DFT results

Fr2(OH)Cl in P2_1/m, No. 11
functional: r2SCAN+rVV10
electron density-of-states effective mass: 0.33 m0
N_c at 300 K: 4.7e+18 cm^-3
energy separation between the two lowest conduction bands: 0.93 eV
hole effective mass m_p*: 4.9 m0
valence band DOS mass: 11 m0
effective DOS N_v (T = 300 K): 8.8e+20 cm^-3